First-principles data

DFT-PBEsol gives Ca2 Sc1 Se3 in Immm a formation energy of -1.88 eV per atom.
OFR2 predicts that Sc2HfGaC in P4/mmm has a formation energy of -0.71 eV per atom.
hybrid DFT (HSE06) predicts that Hf1 Zn2 in P3̄m1 has a formation energy of -0.11 eV per atom.
r2SCAN+D4 gives Cl6 Cs1 Fr2 I3 in C2/m a formation energy of -1.43 eV per atom.
hybrid DFT (HSE06) predicts that Ba1 O6 P1 Rh1 in P312 has a formation energy of -1.77 eV per atom.
DFT-PBEsol gives Mo5 Ta1 W2 in I4/mmm a formation energy of -0.08 eV per atom.
hybrid DFT (HSE06) predicts that Cu1 Hf1 Zr1 in P4/nmm (remark: doubtful: it includes the strain energy of another functional's geometry) has a formation energy of -0.13 eV per atom.
DFT-PBEsol predicts that As1 Ba2 Li2 Sb1 in P6̄m2 has a formation energy of -0.97 eV per atom.
DFT-PBEsol gives SrCdSn in P63mc a formation energy of -0.58 eV per atom.
PET-MAD-S 1.6 (machine-learned potential) predicts that Ba1 Pb3 Se4 in Cmmm has a formation energy of -1.11 eV per atom.
r2SCAN+rVV10 predicts that La2 Ni1 Pt1 Si2 in Pc has a formation energy of -0.98 eV per atom.
hybrid DFT (HSE06) gives Mo2 N1 Zr1 in P4/nmm a formation energy of -0.90 eV per atom.
DFT (r2SCAN) gives Ir3 La1 Ni2 in P6/mmm a formation energy of -0.45 eV per atom.
vdW-DF3-opt2 predicts that Hf2Si in P63/mmc has a formation energy of -0.48 eV per atom. When Hf2Si (I4/mcm) is measured, the formation enthalpy is -190 kJ/mol (298 K).
DFT (LDA) gives Mo3 Nb1 Ta2 in R3̄m a formation energy of 0.07 eV per atom.
AM05 gives La2TeH4 in R-3m a formation energy of -0.86 eV per atom.